Calculated properties

At the r2SCAN+D3(BJ) level, KAg₂PS₄ (No. 121) (at 6 GPa) shows a CBM effective mass of 0.84 m_0.
According to LDA, ZrMoSe₂Te₂ (No. 6) has a density of states N(E) averaged over approximately E_F ± 0.4 eV of 0.631 states/eV per atom.
According to LDA, RuNiSi₄ (No. 12) has an E_form of -0.45 eV/atom.
At the r2SCAN level, GeS (Fm-3m) (on the lattice of GeSe) shows a Voigt–Reuss–Hill shear modulus of 40.37 GPa, a VRH-averaged elastic modulus E of 91.41 GPa, a C11 of 107.9 GPa, a C12 of 8.18 GPa and a C44 of 35.04 GPa.